{"compound": "V3GaC2", "space_group": "P63/mmc, no. 194", "method": "r2SCAN", "density of states within about 0.4 eV of the Fermi level [states/eV per atom]": 0.520}
{"compound": "YSc2InN", "space_group": "P4/mmm, no. 123", "system": "neutral In monovacancy (V_In), simulation box of 30 atoms", "method": "r2SCAN", "mean outward shift of the defect site's first shell of neighbours [Å]": 0.009, "largest shift of a host atom [Å]": 0.186}
{"compound": "RbScHgBr6 (11-20)", "space_group": "P312, no. 149", "system": "10.6 Å thin film", "method": "r2SCAN", "computed band gap [eV]": 2.46}
{"compound": "NaPbIrH6 (110)", "space_group": "F-43m, no. 216", "system": "7.8 Å thin film", "method": "GW (G₀W₀@PBE)", "computed smallest direct gap [eV]": 3.476}
{"compound": "MoPd6Zn", "space_group": "P4/mmm, no. 123", "system": "neutral antisite Mo on the Zn sublattice (Mo_Zn), pure-element reservoirs, 32-atom supercell", "method": "WC", "remark": "doubtful: it includes the strain energy of another functional's geometry", "formation energy [eV]": 2.19}
{"compound": "MnV4PtC2", "space_group": "Immm, no. 71", "method": "r2SCAN", "density of states within about 0.4 eV of the Fermi level [states/eV per atom]": 0.528, "shear modulus (Hill average) [GPa]": 136.6, "Young's modulus (Hill average) [GPa]": 351.9, "Poisson's ratio (Hill average)": 0.289, "longitudinal speed of sound in a polycrystal [km/s]": 7.156, "transverse speed of sound in a polycrystal [km/s]": 3.901}
{"compound": "Hf2MnB2", "space_group": "P4/mbm", "method": "optB88-vdW", "density of states within about 0.4 eV of the Fermi level [states/eV per atom]": 0.431}
{"compound": "Ca6GeO8", "space_group": "Fm-3m", "method": "LDA", "computed widest gap near the Fermi level [eV]": 2.594, "computed gap between filled and empty levels [eV]": 2.594}